DFT results

α-quartz silicon(IV) oxide, Ag$_\text{i}$ center, charge 0, spin 1/2, about C2 symmetry, nucleus: O with 2 Si at 1.62 Å, 4.57 Å from the atom with the most spin, mean of 2 alike by r2SCAN on HSE06 geometries (remark: this charge is never the stable one) → quadrupole coupling eQVzz/h of ¹⁷O -4.57 MHz, net spin on the atom (in its Voronoi cell) 0.007 electrons
monoclinic hafnium(IV) oxide (space group P2$_{1}$/c), C$_\text{O}$–F$_\text{i}$ center, charge 0, spin 1/2, on the O site with 3 Hf at a mean 2.08 Å, about C1 symmetry, nucleus: O with 3 Hf at 2.02 to 2.11 Å, 2.69 Å from the atom with the most spin by r2SCAN on HSE06 geometries (remark: a lower, rearranged state exists) → quadrupole coupling eQVzz/h of ¹⁷O 1.17 MHz, net spin on the atom (in its Voronoi cell) 0.018 electrons